First-principles data

PdZrHfMg (space group #99), (110)-oriented surface, d_slab = 13.8 Å | MGGAC | electronic density of states near the Fermi level (within about 0.2 eV) 0.727 states/eV per atom
Hf3N4 (space group #166) | optB88-vdW (remark: doubtful: it includes the strain energy of another functional's geometry) | formation energy from the elements -2.03 eV/atom
AgBaI3 (space group #12), (001)-oriented surface, d_slab = 5.1 Å | optB88-vdW | E_vac − E_VBM 6.05 eV
Y4Zn3Sn (space group R-3m) | HSE06 | electronic density of states near the Fermi level (within about 0.2 eV) 0.505 states/eV per atom
RhCo5Ni (space group R3m), (11-20) surface, 3.8 Å film | r²SCAN | γ_surf 2.45 J/m2
GaBAs2 (space group #42), neutral Ga antisite on the B site (Ga_B) (site 1 of 2), 32 atoms per supercell | r²SCAN | average outward displacement of the defect's nearest neighbors 0.240 Å | maximum displacement of a host atom from its unrelaxed position 0.279 Å
CoLa6Te2 (space group #157), Ba dopant on a La site (Ba_La) (13-fold site), substitution level 1/18 | HSE06 | electronic density of states near the Fermi level (within about 0.4 eV) 0.824 states/eV per atom
InCu2LaO4 (space group #164), (11-20)-oriented surface, d_slab = 9.0 Å | HSE12s+SOC | E_vac − E_VBM 4.79 eV
Bi2UO6 (space group #164), Pb dopant on a Bi site (Pb_Bi), substitution level 1/8 | BLYP+U | total magnetization of the cell 0.965 Bohr magnetons | maximum local spin moment 0.120 Bohr magnetons
lautite (CuAsS) (space group Pnma), Sn substituting for As, 1 in 16 | r²SCAN | electronic density of states near the Fermi level (within about 0.4 eV) 0.147 states/eV per atom
MoNb2Ta2Se10 (space group #160), neutral vacant Ta site (Va_Ta) (site 2 of 2), vs. pure elements, 45 atoms/cell | HSE06+D3(BJ) (remark: doubtful: it includes the strain energy of another functional's geometry) | defect formation energy 5.34 eV
ordered Ba0.5Sr0.5 (space group #141), (001)-oriented surface, d_slab = 9.6 Å | PBEsol | WF 2.47 eV
Mg5Au6Ga (space group C2/m), neutral Au vacancy (next to 6 Au, 2 Ga and 6 Mg), 24-atom cell | LDA+SOC (remark: doubtful) | electronic density of states near the Fermi level (within about 0.4 eV) 0.325 states/eV per atom
Ni5Si (space group P-62m), (10-10) surface, 3.7 Å film | PBEsol | γ_surf 2.69 J/m2
SbSeCl, N dopant on a Se site (N_Se) in a sheet, substitution level 1/10 | mBEEF (remark: doubtful: it includes the strain energy of another functional's geometry) | substitution energy 2.04 eV
RuOs3Ti2Si2 (space group #224) | MS-PBEl | V/N 13.5 Å³ per atom